Calculated properties

- ZrTi2Cr3Ge3(100) surface (Amm2, orthorhombic): DFT-r2SCAN surface energy γ 1.98 J m⁻²
- LiCaAs (P4/nmm): DFT-r2SCAN formation enthalpy -1.22 eV atom⁻¹
- ScAs3S6 (P63): r2SCAN+rVV10 net magnetization 0.00 μ_B/atom
- SnIrO4 (Pmmm, orthorhombic): r2SCAN+rVV10 (remark: the magnetic order is undecided) maximum atomic magnetic moment μ_max 0.17 Bohr magnetons, saturation magnetisation μ_0M_s 0.01 T, absolute spin polarisation at the Fermi level 2 %, energetic preference for ferromagnetism over the lowest-lying alternative ordering -1 meV per magnetic atom
- NiScAlS4 (Imma): r2SCAN+rVV10 computed Eg^dir 1.03 eV
- Al3CO2 (P3, trigonal): r2SCAN+rVV10 mass density 3.34 g/cm^3, energy relative to the most stable decomposition products 122 meV per atom, E_coh per atom 5.94 eV atom⁻¹, D(EF) 0.07 per eV per atom
- Nb2OTe2 (P21/m): r2SCAN+rVV10 formation enthalpy -1.21 eV atom⁻¹
- Cs2NaLuAl2V8Si14O46 (P1, triclinic): r2SCAN+U+rVV10 formation enthalpy -2.92 eV atom⁻¹
- BiMo2O7 (P21, monoclinic): r2SCAN+rVV10 formation enthalpy -1.93 eV atom⁻¹
- Ni3Pd4Cu (P4mm, tetragonal): DFT-r2SCAN bulk modulus B0 189 GPa
- Li2CrNbV2O8 (C2/c, monoclinic): r2SCAN+U (remark: the magnetic order is undecided) net magnetization 0.07 μ_B/atom
- Hf3CdB4 (P-6m2, hexagonal): DFT-r2SCAN atomic volume 12.8 A^3/atom
- Ni2In2O5 (C2/c, monoclinic): r2SCAN+U net magnetization 0.00 μ_B/atom
- Bi2AlO5 (Cc, monoclinic): r2SCAN+rVV10 formation enthalpy -1.85 eV atom⁻¹
- Ru7C (P-3m1, trigonal): DFT-r2SCAN mass density 11.92 g/cm^3, energy relative to the most stable decomposition products 67 meV per atom, E_coh per atom 6.39 eV atom⁻¹, D(EF) 0.68 per eV per atom
- Ta5F19 (P3), no spin: r2SCAN+U+rVV10 formation enthalpy -3.16 eV atom⁻¹
- ScGa3O3 (P21/m, monoclinic): DFT-r2SCAN mass density 5.29 g/cm^3, energy relative to the most stable decomposition products 193 meV per atom, E_coh per atom 4.95 eV atom⁻¹, D(EF) 0.12 per eV per atom
- ordered Ge0.25Si0.75O2 (P3221, trigonal): DFT-r2SCAN formation enthalpy -2.70 eV atom⁻¹
- MgVMo3N6 (P-31m): DFT-r2SCAN atomic volume 10.2 A^3/atom
- Ba2Ca2Sb2O (I4/mmm, tetragonal): DFT-r2SCAN mass density 4.78 g/cm^3, energy relative to the most stable decomposition products -44 meV per atom, E_coh per atom 4.21 eV atom⁻¹
- Hf5Zn4 (I4/mmm): DFT-r2SCAN bulk modulus B0 122 GPa
- Cu2MnHfS4 (P21/c): r2SCAN+rVV10 maximum atomic magnetic moment μ_max 4.21 Bohr magnetons, saturation magnetisation μ_0M_s 0.00 T, energetic preference for ferromagnetism over the lowest-lying alternative ordering -37 meV per magnetic atom
- Ir2SiO6 (P4222, tetragonal): DFT-r2SCAN formation enthalpy -1.34 eV atom⁻¹
- CuMgGe3N5 (P21): r2SCAN+rVV10 atomic volume 11.3 A^3/atom
- Be5CN2 (R-3m, rhombohedral): DFT-HSE06 computed Eg^dir 3.03 eV
- NiCoScF7 (P21/c, monoclinic): r2SCAN+U maximum atomic magnetic moment μ_max 2.65 Bohr magnetons, saturation magnetisation μ_0M_s 0.00 T, energetic preference for ferromagnetism over the lowest-lying alternative ordering -15 meV per magnetic atom
- NaSmUO5 (P21/c): DFT-r2SCAN atomic volume 14.3 A^3/atom
- CuFe(CO3)2 (C2/m, monoclinic): r2SCAN+U+rVV10 formation enthalpy -1.30 eV atom⁻¹
- RbSr2AsI2 (P63/mmc): DFT-r2SCAN formation enthalpy -1.69 eV atom⁻¹
- Ni4Pd13Sn3 (Imma, orthorhombic): DFT-r2SCAN (remark: the magnetic order is undecided) maximum atomic magnetic moment μ_max 1.05 Bohr magnetons, saturation magnetisation μ_0M_s 0.18 T, absolute spin polarisation at the Fermi level 58 %, energetic preference for ferromagnetism over the lowest-lying alternative ordering 0.0 meV per magnetic atom
- LaGa3N4 (Pbca, orthorhombic), no spin: DFT-r2SCAN atomic volume 14.1 A^3/atom
- Bi3NbO5 (P21/c): r2SCAN+rVV10 formation enthalpy -1.76 eV atom⁻¹